DFT results

crystal, symmetry, functional, bulk modulus [GPa]
Sc8Ag4ZnCd3, Fmm2, PET-OMat-S (machine-learned potential), 72